DFT results

CuGaBr$_4$ [C2] | PBEsol | unit cell dimension a: 8.123 Å | length of lattice vector b: 10.51 Å | unit cell dimension c: 5.745 Å | crystal density: 4.336 g/cm3 | average distance from each atom to its closest neighbor: 2.367 Å | mean separation ⟨d⟩ between gallium and its 4 closest neighbors: 2.358 Å
SrCaPdNiAs$_4$ [P1] | PBEsol | formation energy from the elements: -0.76 eV/atom
Sr$_2$YCu$_3$O$_6$ [P4/mmm] | HSE06 (remark: doubtful: it includes the strain energy of another functional's geometry) | formation energy from the elements: -1.91 eV/atom
HfRhGe [P-62m] | PBEsol | DOS near E$_F$ (about ±0.2 eV): 0.664 states/eV per atom
rhombohedral antimony(III) iodide [R-3] | rev-vdW-DF2 | computed widest DOS gap near the Fermi level E$_F$: 1.956 eV | computed HOMO-LUMO energy gap ΔE$_{HL}$: 1.956 eV; vs experiment: band gap 2.3 eV
Sc8Pd4AgHgIn2 [P2/m] | PBEsol | average volume per atom: 19.2 A^3/atom
Ti$_3$VSi$_2$Ge$_2$ [Pmmm], neutral Va$_{\mathrm{Ti}}$ (site 3 of 3), vs. pure elements, 32 atoms/cell | r²SCAN | defect formation energy: 2.09 eV
Hg$_2$Ge$_2$P$_3$As [C2], Se$_{\mathrm{P}}$ (site 2 of 2), site fraction 1/12 | PBEsol+D3 (remark: doubtful: it includes the strain energy of another functional's geometry) | ΔE$_{sub}$: 0.20 eV
SrGeSe$_3$ [C2/m], (001) surface plane, 18.8 Å thin film | r2SCAN+D3(BJ) | CBM depth below vacuum: 3.44 eV
L12 Pt3Sn [Pm-3m], Ag substituting for Sn, 1 in 8 | vdW-DF2 | ΔE$_{sub}$: 0.92 eV
BaCaAu2In2 [C2/m] | PBEsol | average volume per atom: 26.5 A^3/atom
Cu$_2$HgGeS$_3$Te [Cm] | PET-MAD-S 1.6 (machine-learned potential) (remark: without LO-TO splitting) | top zone-centre optical mode: 333 cm⁻¹
BaPtAuBiSb [P2$_1$/m] | r²SCAN | formation energy from the elements: -0.76 eV/atom
TiHf$_8$ [P6/mmm] | AM05 | formation energy from the elements: 0.07 eV/atom
LaAuSi [P-6m2], (11-20) surface, 6.5 Å film | MS1 | work function Φ: 3.65 eV
Ti$_4$Co$_3$NiSi$_4$ [Pm] | r²SCAN | DOS near E$_F$ (about ±0.4 eV): 0.708 states/eV per atom | excess enthalpy over a mechanical mixture of Pnma TiCoSi and Pnma TiNiSi: 6.579 meV/atom
La$_2$AgCu [P4/mmm], (110) surface plane, 13.1 Å thin film | HISS | work function Φ: 2.88 eV
Mn3FeSn2F12 [C2] | r²SCAN | highest spin moment of any atom: 4.394 μB
SrAg$_2$SbAs [P4/nmm], (100) surface plane, 4.6 Å thin film | r2SCAN+SOC (remark: doubtful) | DOS near E$_F$ (about ±0.2 eV): 0.505 states/eV per atom
AlVO4 [Cmcm], (110) surface, 9.1 Å film | r²SCAN | E$_{surf}$: 1.53 J/m2
SrLaAsS [R3m] | MACE-MPA-0+D3(BJ) (machine-learned potential) | formation energy from the elements: -1.87 eV/atom
Y3C2 [P-3m1], (11-20) surface, 5.4 Å film | PET-MAD-S 1.6 (machine-learned potential) | E$_{surf}$: 1.67 J/m2
W$_2$GeSi$_3$ [P2$_1$/m], As$_{\mathrm{Ge}}$, site fraction 1/4 | PBEsol | DOS near E$_F$ (about ±0.4 eV): 0.192 states/eV per atom
AuSnInSe3 [Cmcm], Pb substituting for Sn, 1 in 6 | r²SCAN | unit cell dimension a: 4.018 Å | length of lattice vector b: 14.40 Å | unit cell dimension c: 10.76 Å | mean distance between the dopant and its 6 nearest neighbours: 3.019 Å | ΔV/V (per-atom volumes): 0.598 %